Computed values

When a bilayer of BiTeBr (Te-Bi-Br from the bottom) on BiTeBr (Br-Bi-Te from the bottom) in AcB CbA stacking (stacking sequence read from the bottom up, capital letters denote anions) is calculated with r2SCAN+rVV10 (remark: not checked against measurements), the interlayer distance between facing atomic planes is 3.373 Å, the rigid-layer shear (C) mode frequency is 10.8 cm⁻¹ and the layer-breathing mode (LBM) frequency for rigid layers is 22.4 cm⁻¹. We ran DFT-LDA on a bilayer of GaSe-type Ga2SSe (S-Ga-Ga-Se from the bottom) on H-MoTe2 in AbA BaaB stacking (registry given bottom first, anions in caps, strained to a shared lattice constant a) (remark: not checked against measurements) and found that its interlayer distance between facing atomic planes is 3.198 Å, its electrostatic potential of the top vacuum region relative to the bottom one is 214.2 mV, its rigid-layer shear (C) mode frequency is 16.0 cm⁻¹ and its layer-breathing mode (LBM) frequency for rigid layers is 27.3 cm⁻¹. We ran r2SCAN+rVV10 on a SnSSe/ZrS2 van der Waals bilayer in AbC AbC stacking, upper SnSSe layer with Se facing ZrS2, S facing vacuum and Sn in between (registry given bottom first, anions in caps, strained to a shared lattice constant a) (remark: not checked against measurements) and found that its interlayer distance between facing atomic planes is 3.098 Å, its electrostatic potential of the top vacuum region relative to the bottom one is -274.9 mV, its rigid-layer shear (C) mode frequency is 17.1 cm⁻¹, its layer-breathing mode (LBM) frequency for rigid layers is 34.4 cm⁻¹ and its transferred electron density Δn (bottom layer → top layer) is -0.75 ×10¹² cm⁻². When a bilayer of boron phosphide on WSSe (S-W-Se from the bottom) in AbA Bc stacking (sites lettered from the bottom, anions in capitals, strained to a common lattice) is calculated with rev-vdW-DF2 (remark: not checked against measurements; sensitive to the choice of valence shells), the interlayer distance between facing atomic planes is 3.353 Å. We ran DFT-LDA on a SnSSe/ZrSe2 van der Waals bilayer in AbC AbC stacking, upper SnSSe layer with Se facing ZrSe2, S facing vacuum and Sn in between (registry given bottom first, anions in caps, strained to a shared lattice constant a) (remark: not checked against measurements; rough, as the gap is nearly or fully closed) and found that its interlayer distance between facing atomic planes is 2.820 Å, its electrostatic potential of the top vacuum region relative to the bottom one is -292.9 mV, its rigid-layer shear (C) mode frequency is 18.8 cm⁻¹ and its layer-breathing mode (LBM) frequency for rigid layers is 35.8 cm⁻¹.